Calculated properties

Calculations on VGeSi (P3_212) with r2SCAN (remark: the magnetic order is undecided) yield a maximum on-site magnetic moment of 0.30 μB, a volume magnetization μ0M of 0.09 T, a spin polarization ratio at the Fermi energy (absolute value) of 26 % and an E(lowest non-FM order) − E(FM) of 3 meV per magnetic atom.